First-principles data

ErCu4Be intermetallic in No. 160 was studied in r2SCAN (remark: 4f levels left out), where its calculated band gap equals 0.00 eV.